Calculated properties

| formula | symmetry | system | method | Sc–O nearest-neighbour bond length for charge +1 [Å] | Sc displacement from the ideal lattice site, charge state +1 [Å] |
|---|---|---|---|---|---|
| ordered PbZr0.5Ti0.5O3 | R3m | Sc-for-Pb substitution, on the 3a site with 9 O neighbours at a mean 2.77 Å | r²SCAN | 2.03 | 0.82 |